crystal & system & functional & remark & result \\
\hline
splitting of Al(CH3)2F* into co-products Al(CH3)F* and CH3* on the (111) face of platinum & - & r2SCAN+rVV10//rev-vdW-DF2 & this method puts whole depositions too far uphill; a bond is so stretched that an adsorbate may be little more than its pieces & reaction energy with each species adsorbed separately -0.43 eV \\
cyclo[C(CH2CO)CHCHCHCH]* → cyclo[C(CH2C)CHCHCHCH]* + O* on Ir(100) & - & rev-vdW-DF2 & not checked against measurements & reaction energy with each species adsorbed separately 0.01 eV \\
reaction Ru(CH3C(O)CHC(CH2)O)(acac)(CO)2* → Ru(acac)(CO)2* + CH3C(O)CHC(CH2)O* on Al/Ru-terminated RuAl(110) & acac: acetylacetonate & rev-vdW-DF2 & this method puts whole depositions too far uphill & reaction energy with each species adsorbed separately -0.60 eV \\
the reaction CH4* → CH3* + H* on Al-terminated NiAl(100) & - & rev-vdW-DF2 & not checked against measurements & reaction energy with each species adsorbed separately -0.66 eV \\
loss of CH3 from adsorbed AlH(CH3)2, giving AlH(CH3)* and CH3*, on Al-terminated Al3Ta(110) already carrying 8.6 CH3O per nm² & periodic surface cell of 1.4 square nanometres & r2SCAN+rVV10//rev-vdW-DF2 & this method puts whole depositions too far uphill; the surface itself rearranges; the layer rearranges into a higher form than its reference, and a lower one may exist; an adsorbed state may be short-lived; the layer rearranges into a lower form than its reference; the layer has a lower arrangement that the search missed & reaction energy with each species adsorbed separately -0.10 eV \\
reaction Cu(CF2C(O)CHC(CF3)O)(cod)* → Cu(cod)* + CF2C(O)CHC(CF3)O* on Al/Cu-terminated η2-CuAl(001) (axes b < c < a) & cod: 1,5-cyclooctadiene & rev-vdW-DF2 & this method puts whole depositions too far uphill & reaction energy with each species adsorbed separately -0.77 eV \\
surface reaction AlH(CH3)2* + NiCl2* ⟶ AlH(CH3)2Cl* + NiCl* on the Al-terminated Ni2Al3(10-11) slab & - & RPBE//rev-vdW-DF2 & this method puts whole depositions too far uphill & reaction energy with each species adsorbed separately -0.05 eV \\
reaction Hf(CH3O)(MeCp)2* → Hf(CH3O)(MeCp)* + (MeCp)* on Si-terminated HfSi(210) (axes b < c < a) & - & RPBE//rev-vdW-DF2 & this method puts whole depositions too far uphill & reaction energy with each species adsorbed separately -0.44 eV \\
loss of one H atom from adsorbed CHCHO to the Rh(100) surface, leaving CHCO* and H* & - & rev-vdW-DF2 & not checked against measurements & reaction energy with each species adsorbed separately -0.13 eV \\
the reaction Hf(NH3)Cl3* → Hf(NH3)Cl2* + Cl* on Hf/N-terminated HfN(100) & - & optB88-vdW//rev-vdW-DF2 & this method puts whole depositions too far uphill & reaction energy with each species adsorbed separately 0.01 eV \\
Cl transfer from adsorbed SiHCl to the Ni/Si-terminated NiSi(010) surface (unit cell with b < a < c) to give SiH* and Cl* & - & r2SCAN+rVV10//rev-vdW-DF2 & not checked against measurements & reaction energy with each species adsorbed separately -0.14 eV \\
the reaction Ta((CH3)3CN)(N(CH3)2)2(NH2)* → Ta((CH3)3CN)(N(CH3)2)2* + NH2* on N-terminated ε-TaN(10-11) & - & rev-vdW-DF2 & this method puts whole depositions too far uphill & reaction energy with each species adsorbed separately -1.09 eV \\
reaction Ti(CH3CH(CH3)O)2* + H* → Ti(CH3CH(CH3)O)* + CH3CH(CH3)OH* on Si/Ti-terminated Ti5Si3(0001) & - & rev-vdW-DF2 & this method puts whole depositions too far uphill; the program warned about an electronic state & reaction energy with each species adsorbed separately 2.46 eV \\
the reaction SiCl3I* → SiCl3* + I* on Si-terminated Mo5Si3(110) & - & r2SCAN+rVV10//rev-vdW-DF2 & not checked against measurements & reaction energy with each species adsorbed separately -1.88 eV \\
surface reaction HCOOH* → CHOH* + O* over Mo(321) in the presence of 1.8 adsorbed acac groups per nm² & 1.67 nm² cell, acac: acetylacetonate & r2SCAN+rVV10//rev-vdW-DF2 & not checked against measurements; the layer has a lower arrangement that the search missed & reaction energy with each species adsorbed separately -1.18 eV \\
diamond (110) (H-terminated apart from the reacting site) & reaction Cl* + H* → HCl(g) (recombinative desorption) at two bonded surface atoms (C-Cl and C-H), 1.07 nm² simulation cell & rev-vdW-DF2//r2SCAN+rVV10 & not checked against measurements & energy of reaction to the separated products 2.35 eV; reaction energy with products still adsorbed 2.16 eV; energy needed to release the adsorbed product into the gas phase 0.19 eV \\
decomposition of *SiH3SiH2SiH2 to *SiH3SiH2 and *SiH2 over ScSi(010) terminated by both Sc and Si (lattice constants c < a < b) & - & RPBE//rev-vdW-DF2 & not checked against measurements; an adsorbate has partly split & reaction energy with each species adsorbed separately -0.51 eV \\
InAs(111)B-2×2 free of foreign adsorbates & reaction In(CH3)3(g) → In(CH3)2* + CH3* (dissociative adsorption) at two atoms of one trimer (bare As and bare As), 1.92 nm² simulation cell & ωB97M-V//r2SCAN+rVV10 & not checked against measurements; other bonds change too & ΔE_rxn from the separated reactants to the product -0.47 eV \\
hydrogen-terminated germanium (111) with one Ge-H bond per top-layer atom & etch step (*Ge)GeH3 → *GeH + GeH2(g) (GeH2 leaving), lateral cell size: 1.25 nm² & rev-vdW-DF2//r2SCAN+rVV10 & r2SCAN+rVV10 missed its lab check on desorption & reaction energy for infinitely separated products 2.20 eV \\
porous organosilicate glass (SiCOH) with two methyl groups to three Si (modelled as Si27C18O45H54) & reaction Si-O + H2S → Si-SH + H-O of one molecule with one Si-O bond, lowest found in a search over such bonds & PBE0-D3(BJ) on r2SCAN+rVV10 geometries & the same calculation in r2SCAN+rVV10 missed its lab check on reaction energies; the glass is a bond-switching model & E(product) − E(empty glass) − E(free molecule) 0.08 eV \\
Si(100)-2×1 with the dangling bond of every dimer atom saturated by one F & etch step (*Si)2(*SiF)SiF + F2(g) → (*Si)2SiF2 + *SiF2 (F2 breaking the Si-Si dimer bond; doped with P; P in place of a subsurface Si, two bonds from the site), lateral cell size: 1.18 nm² & RPBE//r2SCAN+rVV10 & not checked against measurements; a state is metallic, and so sensitive to the k-mesh; for very heavy doping, and the dopant's effect is uncertain by about 0.1 eV & reaction energy ΔE_r (product relative to isolated reactants) -7.12 eV \\
the reaction CH3N(CH2)CH2CH2N* → CH2N(CH2)CH2CH2N* + H* on Co/Si-terminated CoSi2(110) & - & optB88-vdW//rev-vdW-DF2 & not checked against measurements & reaction energy with each species adsorbed separately 0.39 eV \\
reaction NH3* + O* → NH2* + OH* on Mo/Si-terminated tetragonal MoSi2(110) & - & r2SCAN+rVV10//rev-vdW-DF2 & not checked against measurements & reaction energy with each species adsorbed separately 0.47 eV \\
AlBrI2(ads) → AlBrI(ads) + I(ads) on Al-terminated D023-ZrAl3(110) & - & RPBE//rev-vdW-DF2 & this method puts whole depositions too far uphill & reaction energy with each species adsorbed separately -0.28 eV \\